aqueous [MoCl(OH)3(H2O)2]⁻ (octahedral, quartet) was studied in B3LYP-D4/C-PCM with no outer waters (remark: a structure keeps a stray imaginary mode), where its bond distance R(Mo–Cl) equals 2.540 Å, its shortest Mo–OH bond length equals 2.056 Å, its max. molybdenum–hydroxide bond length r(Mo–OH) equals 2.064 Å, its shortest bond distance between molybdenum and an aqua ligand equals 2.269 Å and its Mo–H2O bond length (max) equals 2.276 Å.